Calculated properties

When a surface Al atom (bonded to 6 Ni and 4 Al, and to C of the adsorbate; level with the adsorbate-free surface's top heavy atom) beside reacted CF (split into C (on Al and Ni) and F (on Al)) on clean (110) surface of NiAl (areal coverage of 1.08 per square nanometer) is calculated with PBEsol ΔSCF on r²SCAN+rVV10 geometries (remark: its lab check passed, but had no case like this; its calibration, in a metal, may not carry over; other products may be lower), the core-level Al 2p3/2 binding energy (from the Fermi level, calibrated to one measured line) is 72.64 eV. When an F atom (bonded to Si of the surface; one of 3 alike) of reacted NF3 (split into N (on Co and Si) and 3 × F (on Si)) on bare CoSi2(111), ending in a Si-Co-Si trilayer (coverage 0.91 per nm²) is calculated with r²SCAN ΔSCF on r²SCAN+rVV10 geometries (remark: not checked against measurements; other products may be lower), the core-level F 1s binding-energy shift (relative to F bonded to N in gaseous NF3, after adding the adsorbate-free surface's work function) is -4.69 eV, the initial-state part of the F 1s shift (relative to F bonded to N in gaseous NF3, after adding the adsorbate-free surface's work function) is -1.94 eV and the final-state (screening) part of the F 1s shift (relative to F bonded to N in gaseous NF3, after adding the adsorbate-free surface's work function) is -2.75 eV. When an O atom (bonded to 1 Ga and 2 Zn; 3.63 Å from the defect) at interstitial H (charge -1; as a hydroxyl; nearest metals Zn at 2.5 Å, Zn at 2.6 Å, In at 2.7 Å, In at 2.8 Å and Zn at 2.9 Å) in a-InGaZnO (In:Ga:Zn = 1:1:4) is calculated with LAK on r²SCAN geometries (remark: such values missed their lab check; a learned potential made the glass; it may ionize in a larger cell; metals trap two of the electrons, and in HSE06 such forms are almost never as stable as charge +1), the quadrupole coupling C_Q of ¹⁷O is 3.36 MHz. We ran r²SCAN+rVV10//rev-vdW-DF2 on the reaction Al(Me-amd)(C2H5)* → Al(Me-amd)* + C2H5* on Al-terminated θ-CuAl2(001) (Me-amd: N,N'-dimethylacetamidinate) (remark: this method puts whole depositions too far uphill) and found that its reaction energy (each species adsorbed separately) is 0.38 eV. We ran r²SCAN+rVV10 on the etch step *AlCl + *O + HF(g) + HF(g) → *AlCl-F + *O-H + HF(g) (HF splitting its H-F bond over AlCl and O, with a second HF as the proton's relay) on chlorinated α-Al2O3(0001), with 5.1 terminal Cl and 5.1 bridging OH per nm² (1.37 nm² cell) and found that its zero-point correction to the co-adsorption energy of both molecules before reaction is 0.13 eV and its zero-point correction to the reaction energy (from the separated reactants to the separated products) is 0.12 eV. We ran DFT-PBEsol on AlN (wurtzite), Li content 8.33% and Ti content 16.7% of cation sites (fully relaxed, single Al36Ti8Li4N48 SQS, single domain) (remark: not checked against measurements) and found that its piezoelectric constant e33 is 2.11 C/m², its piezoelectric constant e31 is -0.57 C/m², its piezoelectric constant e15 is -0.24 C/m² and its piezoelectric constant e31,f of a clamped film is -1.62 C/m². We ran r²SCAN+rVV10 on polar orthorhombic (Pca21) HfO2 with Nd on 6.25% of the cation sites and compensating vacancies on 1.56% of the O sites (stress-free, one quasi-random Hf30Nd2O63 cell, uniform polarization reversal with the polar and spacer layers swapping roles) and found that its mean travel of the anions relative to the cations is 0.530 Å and its effective charge of an anion over its travel is -1.94 e. When Ga_i diffusion in 4H-SiC (path: the lowest for long-range travel within one plane, charge +1) is calculated with DFT-r2SCAN (remark: a rival form or path lies close; not checked against measurements), the migration barrier at a hydrostatic volume change of -1.5% is 1.828 eV, the migration barrier at a hydrostatic volume change of +1.5% is 1.737 eV, the migration barrier at +2% biaxial strain in the (001) plane is 1.742 eV, the migration barrier at -1% strain under uniaxial stress along [100] in the most favourable orientation is 1.766 eV and the migration barrier at +1% strain under uniaxial stress along [100] in the most favourable orientation is 1.748 eV.